Calculated properties

LAK on r²SCAN geometries gives an O atom (of a hydroxyl; neighbours Zn at 2.03 Å (which has 4 O), Zn at 2.07 Å (4 O), In at 2.33 Å (6 O); H at 0.965 Å; 0.97 Å from the defect) at interstitial H (charge +1; as a hydroxyl; nearest metals Zn at 2.6 Å, Zn at 2.6 Å, Zn at 2.7 Å, In at 2.9 Å and Ga at 3.1 Å) in amorphous InGaZnO4 (cooled at 270 K/ps) (remark: such values missed their lab check; a learned potential made the glass) a quadrupole coupling C_Q of ¹⁷O of -7.21 MHz and a field-gradient asymmetry η of 0.34.